DFT results

TaAgF$_6$ (P4$_2$/mcm, No. 132) by r2SCAN+SOC -> SOC-induced valence-band spin splitting 0.00 meV, α (VB spin splitting) 0.00 eV Å, conduction-band spin splitting Δ$_c$ 0.00 meV, k-linear conduction-band spin-splitting coefficient 0.00 eV Å
CoSbS (Pbca, No. 61) by r2SCAN+SOC -> SOC-induced valence-band spin splitting 0.00 meV, α (VB spin splitting) 0.00 eV Å, conduction-band spin splitting Δ$_c$ 0.00 meV, k-linear conduction-band spin-splitting coefficient 0.00 eV Å
Ca$_4$Sb$_6$O$_{19}$ (I23, No. 197) by r2SCAN+SOC -> SOC-induced valence-band spin splitting 0.00 meV, conduction-band spin splitting Δ$_c$ 0.00 meV
C$_{26}$H$_{30}$O$_{10}$ (P$\bar{1}$, No. 2) by r2SCAN+SOC -> SOC-induced valence-band spin splitting 0.00 meV, α (VB spin splitting) 0.00 eV Å, conduction-band spin splitting Δ$_c$ 0.00 meV, k-linear conduction-band spin-splitting coefficient 0.00 eV Å
ordered Na$_{0.5}$Li$_{1.5}$PbO$_3$ (C2/m, No. 12) by r2SCAN+SOC -> SOC-induced valence-band spin splitting 0.00 meV, α (VB spin splitting) 0.00 eV Å, conduction-band spin splitting Δ$_c$ 0.00 meV, k-linear conduction-band spin-splitting coefficient 0.00 eV Å
CaNaAsO$_4$ (Pnma, No. 62) by r2SCAN+SOC -> SOC-induced valence-band spin splitting 0.00 meV, α (VB spin splitting) 0.00 eV Å, conduction-band spin splitting Δ$_c$ 0.00 meV, k-linear conduction-band spin-splitting coefficient 0.00 eV Å
C12H4Cl8CrN2 (C2/c) by r2SCAN+SOC -> SOC-induced valence-band spin splitting 0.00 meV, α (VB spin splitting) 0.00 eV Å, conduction-band spin splitting Δ$_c$ 0.00 meV, k-linear conduction-band spin-splitting coefficient 0.00 eV Å
Zn$_2$Na$_{14}$S$_9$ (P$\bar{3}$, No. 147) by r2SCAN+SOC -> SOC-induced valence-band spin splitting 0.00 meV, α (VB spin splitting) 0.00 eV Å, conduction-band spin splitting Δ$_c$ 0.00 meV, k-linear conduction-band spin-splitting coefficient 0.00 eV Å
PuMgSr$_2$O$_6$ (P2$_1$/c, No. 14) by r2SCAN+SOC -> SOC-induced valence-band spin splitting 0.00 meV, α (VB spin splitting) 0.00 eV Å, conduction-band spin splitting Δ$_c$ 0.00 meV, k-linear conduction-band spin-splitting coefficient 0.00 eV Å
ZnBa$_2$O$_3$ (C2/c, No. 15) by r2SCAN+SOC -> SOC-induced valence-band spin splitting 0.00 meV, α (VB spin splitting) 0.00 eV Å, conduction-band spin splitting Δ$_c$ 0.00 meV, k-linear conduction-band spin-splitting coefficient 0.00 eV Å
monoclinic SiCH2Cl3 (P21/c, no. 14) by r2SCAN+SOC -> SOC-induced valence-band spin splitting 0.00 meV, α (VB spin splitting) 0.00 eV Å, conduction-band spin splitting Δ$_c$ 0.00 meV, k-linear conduction-band spin-splitting coefficient 0.00 eV Å
Y2WO3(SeO3)3 (P-1) by r2SCAN+SOC -> SOC-induced valence-band spin splitting 0.00 meV, α (VB spin splitting) 0.00 eV Å, conduction-band spin splitting Δ$_c$ 0.00 meV, k-linear conduction-band spin-splitting coefficient 0.00 eV Å
WY$_2$O$_6$ (P4$_2$/mnm, No. 136) by r2SCAN+SOC -> SOC-induced valence-band spin splitting 0.00 meV, α (VB spin splitting) 0.00 eV Å, conduction-band spin splitting Δ$_c$ 0.00 meV, k-linear conduction-band spin-splitting coefficient 0.00 eV Å
apatite-type Ba$_5$P$_3$O$_{12}$F by r2SCAN+SOC -> SOC-induced valence-band spin splitting 0.00 meV, α (VB spin splitting) 0.00 eV Å, conduction-band spin splitting Δ$_c$ 0.00 meV, k-linear conduction-band spin-splitting coefficient 0.00 eV Å
Rb$_4$PoO (Cmcm, No. 63) by r2SCAN+SOC -> SOC-induced valence-band spin splitting 0.00 meV, α (VB spin splitting) 0.00 eV Å, conduction-band spin splitting Δ$_c$ 0.00 meV, k-linear conduction-band spin-splitting coefficient 0.00 eV Å
RbLiSO$_3$·2H$_2$O (Cm, No. 8) by r2SCAN+SOC -> SOC-induced valence-band spin splitting 0.00 meV, conduction-band spin splitting Δ$_c$ 8 meV